Calculated properties

HSE06 ΔSCF on r2SCAN+rVV10 geometries gives a surface Zr atom (bonded to 6 O and H; 2.0 Å below the adsorbate-free surface's top heavy atom) beside the adsorbed product of the step O-H* + SiH3(NiPr2) → O-SiH3* + HNiPr2 on hydroxylated (-111) surface of monoclinic ZrO2 (2.3 terminal OH/nm², 2.3 bridging OH/nm², 2.3 H2O/nm²) (surface coverage 0.75 nm⁻²) (remark: its lab check passed, but had no case like this; the product may have lower forms; less sure for a transition metal in a compound) a XPS chemical shift of Zr 3d5/2 from the substrate component of 0.23 eV.